compound & symmetry & functional & remark & average electron effective mass [m0] \\
\hline
B₂NP & Pmc2₁ & PBEsol & - & 0.37 \\
InPO₄ & Cmmm & PBEsol+D3(BJ) & - & 0.25 \\
Co₂GeS₄ & I-42m & r2SCAN & - & 1.42 \\
CdCu₂Cl₄ & P-42m & r2SCAN+D3(BJ) & - & 0.35 \\
ScRbSe₂ & R-3m & LDA & - & 0.56 \\
CdYCsI₆ & P312 & LDA & - & 0.56 \\
Cd₂AgCuBa₂S₅ & Cm & r2SCAN & - & 0.27 \\
Zn₃HgSeTe₃ & R3m & r2SCAN & doubtful: the gap is so narrow that the bands may be inverted & 0.06 \\
Zn2CdHgS4 & P-42m & PBEsol & - & 0.11 \\
Ag2CdI4 & P-42m & LDA (VWN) & - & 0.21 \\
InCuSiTe₄ & I-4 & LDA & - & 0.43 \\
GaMoO4F & P4/nmm & PBEsol & - & 1.40 \\
NbLu₂NaO₆ & R3 & BLYP & doubtful & 3.12 \\
KNaZn2Sb2 & P-3m1 & WC & - & 0.06 \\
Cs2MgC2O6 & R-3m & AM05 & - & 0.63 \\
Mg₆SO₃Se₂ & P1 & r2SCAN & - & 0.26 \\